Computed values

RPBE//r2SCAN+rVV10 gives the etch step (*O)2SiF2 + HF(g) + HF(g) → (*O)SiF3 + *OH + HF(g) (HF breaking the Si-O back bond, with a second HF as the proton's relay; once the site has reacted with 1 HF) on amorphous SiO2 with 4.1 OH per nm² (at a site where one Si atom starts bonded to F at 1.57, F at 1.57, O at 1.61, O at 1.61 Å, 1.45 nm² cell) (remark: not checked against measurements; one patch of a glass that a learned potential made; one site of one small amorphous model; the surface is metastable, as it has a lower form) a combined adsorption energy of the two reactant molecules before reaction (negative = exothermic) of -0.66 eV, a ΔE (separated reactants → separated products) of -0.38 eV, a ΔE_rxn (separated reactants → separated products, most favourable site found) of -0.44 eV, a ΔE_rxn (separated reactants → adsorbed products, before desorption) of -0.56 eV and an energy change on desorption of the gaseous product of 0.18 eV.